Simulation summary

interstitial O in amorphous InGaZnO4 (cooled at 3 K/ps) by r²SCAN (remark: a learned potential made the glass; not checked against measurements, and a related check on crystals missed) -> standard deviation over sites of the transition level (0/-2) 0.19 eV, standard deviation over sites of the transition level above valence band (0/-2) 0.18 eV
an O vacancy in amorphous In-Ga oxide (In:Ga = 2:1) by HSE (remark: a learned potential made the glass; not checked against measurements; the RPA puts such levels lower in energy; some of its traps are shallow in r2SCAN, and may ionise in a larger cell; leaves out sites that trap nothing; at some sites another trap is over 1 eV lower) -> standard deviation over sites of the transition level (+2/0) 0.37 eV
H_i in a-In-Ga-Mg-O (In:Ga:Mg = 1:1:1) by HSE06 (relaxed in HSE06) (remark: a learned potential made the glass; not checked against measurements; the RPA puts such levels lower in energy; some of its traps are shallow in r2SCAN, and may ionise in a larger cell) -> standard deviation over sites of the transition level (+1/-1) 0.19 eV, standard deviation over sites of the transition level (+1/-1, after any downhill hop at each charge) 0.18 eV
interstitial H in amorphous In-Hf oxide (In:Hf = 5:1) by HISS (remark: a learned potential made the glass; not checked against measurements) -> standard deviation over sites of the transition level (+1/-1, counting only the hydride at -1) 0.19 eV
substitutional N on the O site in amorphous Ga-Zn-O (Ga:Zn = 5:1) by r²SCAN (remark: a learned potential made the glass; not checked against measurements, and a related check on crystals missed) -> standard deviation over sites of the transition level (+1/-1) 0.27 eV, standard deviation over sites of the transition level above valence band (+1/-1) 0.28 eV
amorphous indium magnesium oxide (In:Mg = 5:1 in atomic ratio) with interstitial hydrogen by r²SCAN (remark: a learned potential made the glass; not checked against measurements; the RPA puts such levels lower in energy; some of its traps are shallow in r2SCAN, and may ionise in a larger cell) -> standard deviation over sites of the transition level (+1/-1) 0.21 eV, standard deviation over sites of the transition level (+1/-1, after any downhill hop at each charge) 0.21 eV
Cl on O's site in amorphous Ga-Zn oxide (Ga:Zn = 1:2) by HSE06 (relaxed in HSE06) (remark: a learned potential made the glass; not checked against measurements; some of its traps are shallow in r2SCAN, and may ionise in a larger cell) -> standard deviation over sites of the transition level (+1/-1) 0.25 eV
O vacancy with one H inside, in amorphous InZnO (cation ratio In:Zn = 5:1) by HSE (remark: a learned potential made the glass; not checked against measurements; the RPA puts such levels lower in energy; some of its traps are shallow in r2SCAN, and may ionise in a larger cell; leaves out sites that trap nothing; at some sites another trap is over 1 eV lower) -> standard deviation over sites of the transition level (+1/-1) 0.27 eV
V_OH defect (one H inside an O vacancy) in a-Al-Sn-Zn-O with Al:Sn:Zn = 1:2:4 by r²SCAN (remark: a learned potential made the glass; not checked against measurements; the RPA puts such levels lower in energy; some of its traps are shallow in r2SCAN, and may ionise in a larger cell; at some sites another trap is over 1 eV lower) -> standard deviation over sites of the transition level (+1/-1) 0.34 eV, standard deviation over sites of the transition level (+1/-1, after any downhill hop at each charge) 0.32 eV
amorphous tin zinc oxide (Sn:Zn = 1:1 in atomic ratio) with interstitial hydrogen by HISS (remark: a learned potential made the glass; not checked against measurements; some of its traps are shallow in r2SCAN, and may ionise in a larger cell) -> standard deviation over sites of the transition level (+1/-1) 0.32 eV, standard deviation over sites of the transition level (+1/-1, after any downhill hop at each charge) 0.30 eV
H_i in a-In-Ga-Zn-O (In:Ga:Zn = 5:1:3) by DD-PBE0 (remark: a learned potential made the glass; not checked against measurements; some of its traps are shallow in r2SCAN, and may ionise in a larger cell) -> standard deviation over sites of the transition level (+1/-1) 0.17 eV